DFT results

| Crystal | System | Theory | Remark | NQCC C_Q for ¹⁷O [MHz] | ηQ |
|---|---|---|---|---|---|
| amorphous indium zinc oxide with an atomic In:Zn ratio of 5:1 | O atom (bonded to 3 In; 3.93 Å from the defect) at an O vacancy (charge +2; the missing O was bonded to 4 In; nearest metals In at 2.0 Å, In at 2.5 Å, In at 2.9 Å, In at 3.0 Å and Zn at 3.2 Å) | DFT (r2SCAN) | such values missed their lab check; a learned potential made the glass; includes a lasting rearrangement of the glass | 3.99 | 0.30 |